Calculated properties

rhombohedral Cr$_{3}$Mg$_{2}$YS$_{8}$ in No. 166, temperature: 300 / PBEsol / proportion of heat-carrying phonon scattering caused by 4-phonon interactions at 300 K (Peierls-Boltzmann equation, DFT-PBEsol) 8.6 % / Λ$_{50}$ (PBEsol phonon BTE, 300 K) 81.7 nm
tetragonal GaNdSb$_{2}$ in No. 122, temperature: 300 / PBEsol / proportion of heat-carrying phonon scattering caused by 4-phonon interactions at 300 K (Peierls-Boltzmann equation, DFT-PBEsol) 9.9 % / Λ$_{50}$ (PBEsol phonon BTE, 300 K) 13.7 nm
rhombohedral Cr$_{3}$AlMg$_{2}$S$_{8}$ in No. 166, temperature: 300 / PBEsol / proportion of heat-carrying phonon scattering caused by 4-phonon interactions at 300 K (Peierls-Boltzmann equation, DFT-PBEsol) 4.8 % / Λ$_{50}$ (PBEsol phonon BTE, 300 K) 143.8 nm
hexagonal WCdN$_{2}$ in No. 194, temperature: 300, grain: 50 / PBEsol / proportion of heat-carrying phonon scattering caused by 4-phonon interactions at 300 K (Peierls-Boltzmann equation, DFT-PBEsol) 9.3 % / Λ$_{50}$ (PBEsol phonon BTE, 300 K) 102.3 nm
YAG (Y3Al5O12) in Ia-3d, temperature: 300 / PBEsol / proportion of heat-carrying phonon scattering caused by 4-phonon interactions at 300 K (Peierls-Boltzmann equation, DFT-PBEsol) 2.5 %
hexagonal NbCrBa$_{2}$O$_{6}$ in No. 194, temperature: 300 / PBEsol / proportion of heat-carrying phonon scattering caused by 4-phonon interactions at 300 K (Peierls-Boltzmann equation, DFT-PBEsol) 4.5 % / Λ$_{50}$ (PBEsol phonon BTE, 300 K) 73.1 nm